{"compound": "polar o-Hf0.5Zr0.5O2 with 6.25% of the cations replaced by Ba and 3.12% of the O sites left vacant as compensation", "system": "(111) film, +2% epitaxial strain, one Hf15Zr15Ba2O62 SQS supercell", "method": "r2SCAN+rVV10", "remark": "the polar phase is strongly distorted", "mean polar off-site displacement of the anion sublattice from fluorite [Å]": 0.208}
{"compound": "polar o-Hf0.5Zr0.5O2 with 6.25% of the cations replaced by Mg and 3.12% of the O sites left vacant as compensation", "system": "(001) film, +2% epitaxial strain, one Hf15Zr15Mg2O62 SQS supercell", "method": "r2SCAN+rVV10", "mean polar off-site displacement of the anion sublattice from fluorite [Å]": 0.228}